Formula & System & Method & Remark & 0 K thermochemical limit for the reaction [eV] \\
\hline
the gas-phase ion-pair formation e⁻ + InMe(SiH3) → In(SiH3)⁺ + CH3⁻ + e⁻ & - & B2GP-PLYP-D3(BJ)//ωB97X-D3(BJ) & not checked against measurements & 8.29 \\
gas-phase dissociative electron attachment e⁻ + GeMe(SiH3) → Ge(SiH3)⁻ + CH3 & - & ωB97M-V//ωB97X-D3(BJ) & not checked against measurements & 1.09 \\
electron-induced cleavage of a free PtBr$_2$(CO) molecule into neutral PtBr$_2$, the CO⁺ fragment ion and 2 outgoing electrons & - & B2GP-PLYP-D3(BJ)//ωB97X-D3(BJ) & not checked against measurements & 15.90 \\
dissociative (e,2e) reaction of gas-phase PClBr$_2$ leading to neutral PBr$_2$ and the Cl⁺ ion & - & B2GP-PLYP-D3(BJ)//ωB97X-D3(BJ) & not checked against measurements & 16.01 \\
dissociative attachment process e + Ti(SiCl$_3$)Cl$_3$ → Cl + Ti(SiCl$_3$)Cl$_2$⁻ in the gas phase & - & PBE0-D3(BJ)//ωB97X-D3(BJ) & not checked against measurements & 1.36 \\
gas-phase dissociative electron attachment e⁻ + W(tBu)F5 → W(tBu)F4⁻ + F & - & PBE0-D3(BJ)//ωB97X-D3(BJ) & not checked against measurements & 2.33 \\
dissociative (e,2e) reaction of gas-phase WF$_2$ leading to neutral WF and the F⁺ ion & - & PBE0-D3(BJ)//ωB97X-D3(BJ) & not checked against measurements; a ground state's spin is unsure & 23.45 \\
the gas-phase ion-pair formation e⁻ + TiF(OH) → TiF⁺ + OH⁻ + e⁻ & - & r2SCAN-D4//ωB97X-D3(BJ) & not checked against measurements & 10.69 \\
gas-phase dissociative electron attachment e⁻ + SnEt3 → SnEt2 + C2H5⁻ & - & r2SCAN-D4//ωB97X-D3(BJ) & not checked against measurements & 1.89 \\
fragmentation of an isolated Ge(SiH$_3$)$_4$ molecule into Ge(SiH$_3$)$_3$⁻ and SiH$_3$ upon electron attachment & - & B2GP-PLYP-D3(BJ)//ωB97X-D3(BJ) & not checked against measurements & 0.55 \\
gas-phase ion-pair formation e⁻ + GeMe(OH)3 → GeMe(OH)2⁺ + OH⁻ + e⁻ & - & r2SCAN-D4//ωB97X-D3(BJ) & not checked against measurements & 9.77 \\
gas-phase ion-pair formation e⁻ + HfCl2(OMe) → HfCl(OMe)⁺ + Cl⁻ + e⁻ & - & r2SCAN-D4//ωB97X-D3(BJ) & not checked against measurements & 8.46 \\
the gas-phase dissociative electron attachment e⁻ + SiMe(OH)2 → Si(OH)2 + CH3⁻ & - & ωB97M-V//ωB97X-D3(BJ) & not checked against measurements & 1.53 \\
the gas-phase dissociative ionization e⁻ + CF3CH2CHF2 → CHF2CH2⁺ (rearranged) + CF3 + 2 e⁻ & parent molecule: 1,1,1,3,3-pentafluoropropane & B2GP-PLYP-D3(BJ)//ωB97X-D3(BJ) & this method's mean absolute error is over its lab check's limit & 11.71 \\
dissociative attachment process e + MoO$_2$F$_2$ → F + MoO$_2$F⁻ in the gas phase & - & r2SCAN-D4//ωB97X-D3(BJ) & not checked against measurements & 3.73 \\
gas-phase dissociative ionization e⁻ + HfEt(NMe2) → Hf(NMe2)⁺ + C2H5 + 2 e⁻ & - & r2SCAN-D4//ωB97X-D3(BJ) & not checked against measurements; the spin-orbit correction may lower a closed shell slightly too much & 8.57 \\
the gas-phase ion-pair formation e⁻ + SiMe3(NH2) → SiMe2(NH2)⁺ + CH3⁻ + e⁻ & - & PBE0-D3(BJ)//ωB97X-D3(BJ) & not checked against measurements & 9.54 \\
fragmentation of an isolated WCl$_3$(OH) molecule into WCl$_3$⁻ and OH upon electron attachment & - & PBE0-D3(BJ)//ωB97X-D3(BJ) & not checked against measurements & 2.30 \\
the gas-phase dissociative ionization e⁻ + AsHEt → AsEt + H⁺ + 2 e⁻ & - & CCSD(T)//ωB97X-D3(BJ) & not checked against measurements & 16.48 \\
gas-phase ion-pair formation e⁻ + ZrCl2(NEtMe) → ZrCl(NEtMe)⁺ (rearranged) + Cl⁻ + e⁻ & - & PBE0-D3(BJ)//ωB97X-D3(BJ) & not checked against measurements & 7.66 \\
gas-phase dissociative ionization e⁻ + ZnMe2(NMe3) → ZnMe2 + NMe3⁺ + 2 e⁻ & - & r2SCAN-D4//ωB97X-D3(BJ) & not checked against measurements & 7.87 \\
reaction Ru(NH$_3$)(g) + e⁻ → Ru(g) + NH$_3$⁺(g) + 2e⁻ & - & r2SCAN-D4//ωB97X-D3(BJ) & not checked against measurements; a ground state's spin is unsure; an atom's spin-orbit lowering may be too small & 10.38 \\
gas-phase dissociative electron attachment e⁻ + GeH2(OMe)2 → GeH2(OMe)⁻ + OCH3 & - & PBE0-D3(BJ)//ωB97X-D3(BJ) & not checked against measurements & 1.89 \\
gas-phase dissociative ionization e⁻ + AlMe(OAc) → AlMe⁺ + OAc + 2 e⁻ & - & CCSD(T)//ωB97X-D3(BJ) & not checked against measurements & 12.08 \\
the gas-phase dissociative electron attachment e⁻ + SiBrI → SiBr + I⁻ & - & CCSD(T)//ωB97X-D3(BJ) & not checked against measurements & -0.12 \\
dipolar dissociation (DD) channel e⁻ + Ti(O)H → O⁻ + [TiH]⁺ + e⁻ (gas phase) & - & PBE0-D3(BJ)//ωB97X-D3(BJ) & not checked against measurements & 12.08 \\
dissociative electron capture by gaseous RuHCl2 to give RuCl2⁻ and atomic hydrogen & - & r2SCAN-D4//ωB97X-D3(BJ) & not checked against measurements & -0.02 \\
gas-phase dissociative ionization e⁻ + SiCl2(PMe3) → SiCl2⁺ + PMe3 + 2 e⁻ & - & B2GP-PLYP-D3(BJ)//ωB97X-D3(BJ) & not checked against measurements & 10.68 \\
gas-phase ion-pair formation e⁻ + CH2SiMe3 → CH3Si(CH2)CH3⁺ + CH3⁻ + e⁻ & parent molecule: trimethylsilylmethyl radical & r2SCAN-D4//ωB97X-D3(BJ) & not checked against measurements & 9.96 \\
fragmentation of an isolated ReO(NH$_2$) molecule into ReO⁻ and NH$_2$ upon electron attachment & - & r2SCAN-D4//ωB97X-D3(BJ) & not checked against measurements & 2.78 \\
loss of Cl⁻ from Si(CF$_3$)Cl on gas-phase electron attachment to leave neutral Si(CF$_3$) & - & ωB97M-V//ωB97X-D3(BJ) & not checked against measurements & 1.00 \\
gas-phase EI fragmentation pathway NbO(OH)3 + e⁻ → Nb(OH)3 + O⁺ + 2e⁻ & - & PBE0-D3(BJ)//ωB97X-D3(BJ) & not checked against measurements; a ground state's spin is unsure & 21.69 \\